Compound & Symmetry & Case & Functional & Result \\
\hline
lead bismuth zirconium oxide (PbBi$_2$ZrO$_6$) & I$\bar{4}$2m & - & DFT-PBEsol & density 8.570 g/cm³; mean distance to the nearest neighbour 2.241 Å; lattice constant a 5.845 Å; lattice constant c 9.216 Å; mean distance from the Bi site to its 6 nearest neighbours 2.312 Å \\
Al$_3$PSb$_2$ & Imm2 & - & r2SCAN+D3(BJ) & calculated smallest direct gap 1.122 eV \\
ordered Si$_{0.5}$Ge$_{0.5}$ & P6$_3$/mmc & uniaxial strain ε = -2.4% along [11$\bar{2}$0] & PET-OMat-S (machine-learned potential) & lowest optical phonon at the zone centre (negative if imaginary) 63.44 cm⁻¹ \\
magnesium cadmium zinc oxide (Mg$_2$CdZnO$_4$) & Pm & (001)-plane biaxial strain: +1.6% & HSE06@PBE & calculated band gap 2.65 eV \\